First-principles data

When Al4SnO8 (C2/m) is calculated with r²SCAN, the bulk modulus is 179 GPa.
When Ti5Fe4Sb4 (R3m) is calculated with PBEsol+DMFT at 600 K with a fixed double counting, paramagnetic, the paramagnet's gap by DMFT is 0.0 eV, the mass enhancement by DMFT is 1.47, the electronic heat capacity coefficient γ by DMFT, per formula unit is 42.3 mJ/(mol K²), the largest instantaneous local moment along one axis by DMFT is 1.80 μB and the paramagnet's largest lasting local moment along one axis by DMFT is 0.62 μB.
When BaSn3S4 (R-3m, rhombohedral) is calculated with r2SCAN+rVV10, the bulk modulus is 57 GPa.
We ran PBEsol+DMFT at 600 K with a fixed double counting, paramagnetic on Mn5GeB2 (I4/mcm, tetragonal) and found that its paramagnet's gap by DMFT is 0.0 eV, its largest instantaneous local moment along one axis by DMFT is 2.51 μB and its paramagnet's largest lasting local moment along one axis by DMFT is 1.66 μB.
When Mn6SiB2 (Immm, orthorhombic) is calculated with r²SCAN, the density is 6.66 g/cm³, the energy above competing phases is 84 meV/atom, the cohesive energy is 4.29 eV/atom and the states at Fermi level is 0.43 per eV per atom.
When Ca2Al2O5 (Ima2) is calculated with diffusion Monte Carlo on cohesion (with LDA's fixed nodes, against r2SCAN), the correction by diffusion Monte Carlo to the cohesive energy is -0.09 eV per atom.
When NiRh2O4 (I41/amd) is calculated with r²SCAN, the largest atomic moment is 1.52 μB, the magnetisation is 0.00 T and the lead of parallel spins over the best other order is -9 meV per magnetic atom.
We ran r2SCAN+rVV10 on AlS (R3m, rhombohedral) and found that its formation energy is -1.01 eV/atom.
We ran AFQMC on cohesion (against r2SCAN) on PbO (P4/nmm) and found that its correction by AFQMC to the cohesive energy is 0.21 eV per atom.
When VNi15Al4 (P4/mmm) is calculated with r²SCAN, the formation energy is -0.40 eV/atom.
When thortveitite-type In2Si2O7 is calculated with HSE06, the magnetic moment is 0.00 μB/atom.
We ran r²SCAN on KBBr3 (P21/c, monoclinic) and found that its formation energy is -1.12 eV/atom.
We ran r²SCAN on a (001)-oriented surface of Ba4Zr3O10 (I4/mmm, tetragonal) and found that its surface energy is 0.58 J/m2.
When Ti5Ni3 (R-3m, rhombohedral) is calculated with r2SCAN+rVV10, the volume is 14.3 Å³/atom.
We ran HSE06 on Sr2Ge2Se5 (P21/c) and found that its computed band gap is 2.15 eV.
We ran the RPA on formation and cohesion (on r2SCAN's orbitals) on LaRh2P2 (P4/nmm, tetragonal) and found that its formation energy by the RPA is -1.121 eV per atom.